Simulation summary

the bimolecular oxidative-addition reaction between RhH(CO)$_3$(g) and Cl$_2$(g) producing RhHCl$_2$(CO)$_3$(g) was studied in transition-state theory with Eckart tunneling on CCSD(T)//ωB97X-D3(BJ) (remark: the same calculation in ωB97M-V missed its lab check on rates; spin-contaminated; may be far slower at low pressure; its basis overbinds saddles with such heavy atoms, so the barrier is probably too low), where its log10 of the high-pressure-limit rate constant (cm³ molecule⁻¹ s⁻¹) at 100 °C equals -23.5, its log10 of the high-pressure-limit rate constant (cm³ molecule⁻¹ s⁻¹) at 200 °C equals -21.7, its log10 of the high-pressure-limit rate constant (cm³ molecule⁻¹ s⁻¹) at 300 °C equals -20.4 and its log10 of the high-pressure-limit rate constant (cm³ molecule⁻¹ s⁻¹) at 400 °C equals -19.4.
the gas-phase reaction Mo(OH)F$_5$ + H$_2$O → Mo(OH)$_2$F$_4$ + HF was studied in transition-state theory with Eckart tunneling on PW6B95-D3(BJ)//ωB97X-D3(BJ) (remark: the same calculation in ωB97M-V missed its lab check on rates), where its log10 of the high-pressure-limit rate constant (cm³ molecule⁻¹ s⁻¹) at 100 °C equals -22.2, its log10 of the high-pressure-limit rate constant (cm³ molecule⁻¹ s⁻¹) at 200 °C equals -20.6, its log10 of the high-pressure-limit rate constant (cm³ molecule⁻¹ s⁻¹) at 300 °C equals -19.5 and its log10 of the high-pressure-limit rate constant (cm³ molecule⁻¹ s⁻¹) at 400 °C equals -18.8.
Within transition-state theory with Eckart tunneling on PBE0-D3(BJ)//ωB97X-D3(BJ), the gas-phase reaction Zr(OH)$_2$Cl$_2$ + H$_2$O → Zr(OH)$_3$Cl + HCl (remark: the same calculation in ωB97M-V missed its lab check on rates) is found to have a log10 of the high-pressure-limit rate constant (cm³ molecule⁻¹ s⁻¹) at 100 °C of -16.4, a log10 of the high-pressure-limit rate constant (cm³ molecule⁻¹ s⁻¹) at 200 °C of -15.7, a log10 of the high-pressure-limit rate constant (cm³ molecule⁻¹ s⁻¹) at 300 °C of -15.2 and a log10 of the high-pressure-limit rate constant (cm³ molecule⁻¹ s⁻¹) at 400 °C of -14.8.
Within transition-state theory with Eckart tunneling on PW6B95-D3(BJ)//ωB97X-D3(BJ), the gas-phase protolysis Mo(CH2CHCH2)Cp(CO)2 + HN(CH3)2 → Mo(N(CH3)2)Cp(CO)2 + CH3CHCH2 (remark: the same calculation in ωB97M-V missed its lab check on rates) is found to have a log10 of the high-pressure-limit rate constant (cm³ molecule⁻¹ s⁻¹) at 100 °C of -30.4, a log10 of the high-pressure-limit rate constant (cm³ molecule⁻¹ s⁻¹) at 200 °C of -27.2, a log10 of the high-pressure-limit rate constant (cm³ molecule⁻¹ s⁻¹) at 300 °C of -25.1 and a log10 of the high-pressure-limit rate constant (cm³ molecule⁻¹ s⁻¹) at 400 °C of -23.5.
Within transition-state theory with Eckart tunneling on r2SCAN-D4//ωB97X-D3(BJ), the gas-phase oxygen transfer Rh(hfac)(CO) + N2O → RhO(hfac)(CO) + N2 (hfac: hexafluoroacetylacetonate) (remark: the same calculation in ωB97M-V missed its lab check on rates; needs a change of spin, so may be far slower; a far lower saddle may exist) is found to have a log10 of the high-pressure-limit rate constant (cm³ molecule⁻¹ s⁻¹) for the singlet pathway at 100 °C of -16.9, a log10 of the high-pressure-limit rate constant (cm³ molecule⁻¹ s⁻¹) for the singlet pathway at 200 °C of -16.1, a log10 of the high-pressure-limit rate constant (cm³ molecule⁻¹ s⁻¹) for the singlet pathway at 300 °C of -15.6 and a log10 of the high-pressure-limit rate constant (cm³ molecule⁻¹ s⁻¹) for the singlet pathway at 400 °C of -15.2.
Within transition-state theory with Eckart tunneling on r2SCAN-D4//ωB97X-D3(BJ), the metathesis reaction WOF$_4$ + GeH$_4$ → WH(O)F$_3$ + GeH$_3$F in the gas phase (remark: not checked against measurements) is found to have a log10 of the high-pressure-limit rate constant (cm³ molecule⁻¹ s⁻¹) at 100 °C of -28.7, a log10 of the high-pressure-limit rate constant (cm³ molecule⁻¹ s⁻¹) at 200 °C of -25.4, a log10 of the high-pressure-limit rate constant (cm³ molecule⁻¹ s⁻¹) at 300 °C of -23.2 and a log10 of the high-pressure-limit rate constant (cm³ molecule⁻¹ s⁻¹) at 400 °C of -21.7.
Within transition-state theory with Eckart tunneling on PW6B95-D3(BJ)//ωB97X-D3(BJ), the gas-phase ligand exchange Ti(CH3)2Cp2 + Zn(C2H5)2 → Ti(C2H5)(CH3)Cp2 + Zn(C2H5)(CH3) (remark: not checked against measurements) is found to have a log10 of the high-pressure-limit rate constant (cm³ molecule⁻¹ s⁻¹) at 100 °C of -27.6, a log10 of the high-pressure-limit rate constant (cm³ molecule⁻¹ s⁻¹) at 200 °C of -25.4, a log10 of the high-pressure-limit rate constant (cm³ molecule⁻¹ s⁻¹) at 300 °C of -23.9 and a log10 of the high-pressure-limit rate constant (cm³ molecule⁻¹ s⁻¹) at 400 °C of -22.9.
the gas-phase ligand exchange between Hf(N(CH$_3$)$_2$)4 and SiH$_2$Cl$_2$ yielding Hf(N(CH$_3$)$_2$)3(SiHCl$_2$) and HN(CH$_3$)$_2$ was studied in transition-state theory with Eckart tunneling on PW6B95-D3(BJ)//ωB97X-D3(BJ) (remark: not checked against measurements; part of the path wasn't followed, so the barrier may be higher), where its log10 of the high-pressure-limit rate constant (cm³ molecule⁻¹ s⁻¹) at 100 °C equals -24.1, its log10 of the high-pressure-limit rate constant (cm³ molecule⁻¹ s⁻¹) at 200 °C equals -22.3, its log10 of the high-pressure-limit rate constant (cm³ molecule⁻¹ s⁻¹) at 300 °C equals -21.0 and its log10 of the high-pressure-limit rate constant (cm³ molecule⁻¹ s⁻¹) at 400 °C equals -20.2.
Within transition-state theory with Eckart tunneling on PBE0-D3(BJ)//ωB97X-D3(BJ), the gas-phase reaction WOFI$_3$ + HI → WOI$_4$ + HF (remark: the same calculation in ωB97M-V missed its lab check on rates) is found to have a log10 of the high-pressure-limit rate constant (cm³ molecule⁻¹ s⁻¹) at 100 °C of -20.4, a log10 of the high-pressure-limit rate constant (cm³ molecule⁻¹ s⁻¹) at 200 °C of -19.1, a log10 of the high-pressure-limit rate constant (cm³ molecule⁻¹ s⁻¹) at 300 °C of -18.3 and a log10 of the high-pressure-limit rate constant (cm³ molecule⁻¹ s⁻¹) at 400 °C of -17.6.
the gas-phase protolysis Pt(CH3)3Cp + CH3OH → Pt(CH3O)(CH3)3 + CpH was studied in transition-state theory with Eckart tunneling on r2SCAN-D4//ωB97X-D3(BJ) (remark: the same calculation in ωB97M-V missed its lab check on rates), where its log10 of the high-pressure-limit rate constant (cm³ molecule⁻¹ s⁻¹) at 100 °C equals -26.4, its log10 of the high-pressure-limit rate constant (cm³ molecule⁻¹ s⁻¹) at 200 °C equals -22.8, its log10 of the high-pressure-limit rate constant (cm³ molecule⁻¹ s⁻¹) at 300 °C equals -20.9 and its log10 of the high-pressure-limit rate constant (cm³ molecule⁻¹ s⁻¹) at 400 °C equals -20.0.
Within transition-state theory with Eckart tunneling on PBE0-D3(BJ)//ωB97X-D3(BJ), the gas-phase reaction SiCl(CH$_3$)$_3$ + CH$_3$SH → SiCl(CH$_3$)$_2$(SCH$_3$) + CH$_4$ (remark: the same calculation in ωB97M-V missed its lab check on rates) is found to have a log10 of the high-pressure-limit rate constant (cm³ molecule⁻¹ s⁻¹) at 100 °C of -41.9, a log10 of the high-pressure-limit rate constant (cm³ molecule⁻¹ s⁻¹) at 200 °C of -36.1, a log10 of the high-pressure-limit rate constant (cm³ molecule⁻¹ s⁻¹) at 300 °C of -32.4 and a log10 of the high-pressure-limit rate constant (cm³ molecule⁻¹ s⁻¹) at 400 °C of -29.7.
the vapor-phase ligand metathesis of RuCl4 with Si2H6 giving RuHCl3 and SiH3SiH2Cl was studied in transition-state theory with Eckart tunneling on ωB97M-V//ωB97X-D3(BJ) (ωB97X-V for some structures) (remark: not checked against measurements; a ground state's spin is unsure; a lower saddle may exist), where its log10 of the high-pressure-limit rate constant (cm³ molecule⁻¹ s⁻¹) at 100 °C equals -21.9, its log10 of the high-pressure-limit rate constant (cm³ molecule⁻¹ s⁻¹) at 200 °C equals -20.2, its log10 of the high-pressure-limit rate constant (cm³ molecule⁻¹ s⁻¹) at 300 °C equals -19.1 and its log10 of the high-pressure-limit rate constant (cm³ molecule⁻¹ s⁻¹) at 400 °C equals -18.3.
the gas-phase abstraction Mo(PhMe)2 + H → Mo(cyclo[C(CH2)CHCHCHCHCH])(PhMe) + H2 was studied in transition-state theory with Eckart tunneling on ωB97M-V//ωB97X-D3(BJ) (remark: not checked against measurements), where its log10 of the high-pressure-limit rate constant (cm³ molecule⁻¹ s⁻¹) at 100 °C equals -14.7, its log10 of the high-pressure-limit rate constant (cm³ molecule⁻¹ s⁻¹) at 200 °C equals -13.9, its log10 of the high-pressure-limit rate constant (cm³ molecule⁻¹ s⁻¹) at 300 °C equals -13.3 and its log10 of the high-pressure-limit rate constant (cm³ molecule⁻¹ s⁻¹) at 400 °C equals -12.9.
the gas-phase protolysis Ti(CH3)2Cp2 + N2H4 → Ti(NH2NH)(CH3)Cp2 + CH4 was studied in transition-state theory with Eckart tunneling on PW6B95-D3(BJ)//ωB97X-D3(BJ) (remark: the same calculation in ωB97M-V missed its lab check on rates), where its log10 of the high-pressure-limit rate constant (cm³ molecule⁻¹ s⁻¹) at 100 °C equals -28.3, its log10 of the high-pressure-limit rate constant (cm³ molecule⁻¹ s⁻¹) at 200 °C equals -25.7, its log10 of the high-pressure-limit rate constant (cm³ molecule⁻¹ s⁻¹) at 300 °C equals -23.8 and its log10 of the high-pressure-limit rate constant (cm³ molecule⁻¹ s⁻¹) at 400 °C equals -22.5.
Within transition-state theory with Eckart tunneling on PW6B95-D3(BJ)//ωB97X-D3(BJ), the metathesis reaction BCl(CH$_2$CH$_3$)$_2$ + Zn(C$_2$H$_5$)$_2$ → B(CH$_2$CH$_3$)$_3$ + Zn(C$_2$H$_5$)Cl in the gas phase (remark: not checked against measurements; overstated, as the saddle lies below the reactants) is found to have a log10 of the high-pressure-limit rate constant (cm³ molecule⁻¹ s⁻¹) at 100 °C of -17.2, a log10 of the high-pressure-limit rate constant (cm³ molecule⁻¹ s⁻¹) at 200 °C of -17.0, a log10 of the high-pressure-limit rate constant (cm³ molecule⁻¹ s⁻¹) at 300 °C of -16.8 and a log10 of the high-pressure-limit rate constant (cm³ molecule⁻¹ s⁻¹) at 400 °C of -16.6.
Within transition-state theory with Eckart tunneling on ωB97M-V//ωB97X-D3(BJ), the gas-phase reaction RuOF$_3$I + HI → RuOF$_2$I$_2$ + HF (remark: this method missed its lab check on rates) is found to have a log10 of the high-pressure-limit rate constant (cm³ molecule⁻¹ s⁻¹) at 100 °C of -19.9, a log10 of the high-pressure-limit rate constant (cm³ molecule⁻¹ s⁻¹) at 200 °C of -18.7, a log10 of the high-pressure-limit rate constant (cm³ molecule⁻¹ s⁻¹) at 300 °C of -17.8 and a log10 of the high-pressure-limit rate constant (cm³ molecule⁻¹ s⁻¹) at 400 °C of -17.1.